Q: What does PET-OMat-S (machine-learned potential) give for monoclinic Si2CGe [Cm] (under biaxial strain of +1.5% in the (001) plane)?
A: The average volume per atom is 15.7 Å³/atom.

Task: estimate the GW (G0W0@PBE) result for tetragonal ZrSiS4 [I41/amd] (remark: doubtful: the result may have an error that comes from the set-up or the analysis).
Answer: calculated Eg^dir 2.260 eV

Q: What does DFT-PBEsol give for tetragonal Mg2AuInS4 [I-42m]?
A: The electron effective mass m* is 0.16 m₀.

Q: What does DFT-PBEsol give for trigonal Zn4S2SeTe [P3m1]?
A: The average volume per atom is 22.0 Å³/atom.

Q: What does DFT (r2SCAN) give for MgZnZr2P4O16 [C2/m]?
A: The ΔHf is -2.82 eV atom⁻¹.

Task: estimate the optB86b-vdW result for TaCo4Al5 [P4/mmm] (remark: doubtful: it includes the strain energy of another functional's geometry).
Answer: ΔHf -0.54 eV atom⁻¹

Q: What does MACE-MPA-0 (machine-learned potential) give for BaPtGe2 [R-3m]?
A: The C44 is 35.19 GPa, the Hill-averaged Poisson ratio is 0.338, the polycrystalline P-wave velocity is 3.494 km/s, the shear sound speed (polycrystalline) is 1.728 km/s and the Debye temperature derived from elastic moduli is 199.4 K.

Task: estimate the DFT-PBEsol result for monoclinic Sc4ZrS [C2/c].
Answer: ΔHf -0.60 eV atom⁻¹

Task: estimate the SevenNet-0 (machine-learned potential) result for cubic BaRhSi [P213].
Answer: average volume per atom 24.7 Å³/atom

Task: estimate the DFT-PBEsol result for MgCd2Hg2Te5 [R3m].
Answer: ΔHf -0.37 eV atom⁻¹

Task: estimate the DFT-PBEsol result for A15 V3Co (under biaxial strain of -2% in the (110) plane).
Answer: average volume per atom 11.8 Å³/atom

Q: What does DFT (r2SCAN) give for orthorhombic Nb3Ru5Ni4 [Pmmm]?
A: The bulk modulus B0 is 261 GPa.

Task: estimate the DFT-PBEsol result for hexagonal CaNiO3 [P63mc].
Answer: electron effective mass m* 2.07 m₀

Task: estimate the PET-OMat-S (machine-learned potential) result for MnAu9Ni2 [P4/mmm].
Answer: bulk modulus B0 137 GPa

Task: estimate the hybrid DFT (HSE06) result for rhombohedral B5AlN4P2 [R3] (remark: doubtful: it includes the strain energy of another functional's geometry).
Answer: ΔHf -0.63 eV atom⁻¹

Q: What does SCC-DFTB+LJ (tight binding) give for triclinic C26H26S2 [P-1] (pressure: 2 GPa)?
A: The calculated Eg^dir is 2.727 eV.

Q: What does optB88-vdW give for orthorhombic NbCoNi [Cmcm]?
A: The ΔHf is -0.25 eV atom⁻¹.

Q: What does WC give for trigonal V3WTi2C6 [P-3m1]?
A: The calculated band-gap energy is 0.00 eV.

Q: What does hybrid DFT (HSE06) give for monoclinic SrCaPd2Al4Si2 [C2] (under biaxial strain of +1.2% in the (100) plane)?
A: The electronic density of states near the Fermi level (within about 0.2 eV) is 0.221 states/eV per atom, the E_strain is 2.651 meV/atom and the half-trace of the in-plane stress tensor (compression negative) is 1.718 GPa.

Task: estimate the DFT-PBEsol result for monoclinic La4Bi3Te [P2/c] (under biaxial strain of +1% in the (100) plane).
Answer: average volume per atom 34.9 Å³/atom

Q: What does MACE-MPA-0 (machine-learned potential) give for rocksalt tantalum carbide (uniaxially strained by +1.6% along [110])?
A: The E_strain is 4.396 meV/atom and the uniaxial stress (tension positive) is 7.848 GPa.

Q: What does PET-OMat-S (machine-learned potential) give for RuPt3Ni4Ge4 [P3m1] (remark: doubtful: it relaxed to a cell whose proportions differ from the given one's by over 8%)?
A: The ΔHf is -0.21 eV atom⁻¹.

Task: estimate the HSE06+D3 result for C4H8N2O2Se [P-1].
Answer: calculated Eg^dir 3.514 eV and direction-averaged hole mass mh (harmonic mean) 3.926 m₀

Q: What does PBEsol+DMFT give for tetragonal MnPd2In [I4/mmm]?
A: The largest persistent d-electron local moment in the paramagnet is 3.883 Bohr magnetons and the maximum equal-time d-shell moment is 3.972 Bohr magnetons.

Q: What does PET-OMat-S (machine-learned potential) give for orthorhombic Ru3NiAl4 [Cmmm]?
A: The lowest ω_opt(Γ) (< 0 if imaginary) is 143.1 cm-1.

Q: What does vdW-DF3-opt1 give for AuCuZn2 [Pmmn] (-1.6% biaxial strain in the (001) plane)?
A: The electronic density of states near the Fermi level (within about 0.2 eV) is 0.282 states/eV per atom.

Q: What does DFT-PBEsol give for tetragonal Ni4Re [I4/m]?
A: The electronic density of states near the Fermi level (within about 0.2 eV) is 0.692 states/eV per atom.

Task: estimate the N12 result for tetragonal La2Rh4PtBi3 [P-4m2].
Answer: electronic density of states near the Fermi level (within about 0.2 eV) 0.521 states/eV per atom

Q: What does DFT-PBEsol give for AuS [P21/c]?
A: The average volume per atom is 19.8 Å³/atom.

Q: What does hybrid DFT (HSE06) give for CaLaCo4Ge4 [P4/mmm]?
A: The ΔHf is -0.33 eV atom⁻¹.

Task: estimate the DFT (r2SCAN) result for trigonal Ti2Ni4ZnAl [P-3m1] (uniaxially strained by -2.4% along [1-100]).
Answer: calculated band-gap energy 0.00 eV

Q: What does DFT (LDA) give for cubic Mn2CoMg [F-43m] (remark: not the ground state; doubtful)?
A: The net magnetic moment μ is 0.27 μB per atom.